DFT results

At the r2SCAN level, Si_C-V_C in 4H-carborundum in P63mc (polytype 4H, defect charge -1, local symmetry C1) shows a mean distance from Si to 4 Si neighbours (for the defect's Si) of 2.187 Å and a net spin moment of 1 μB.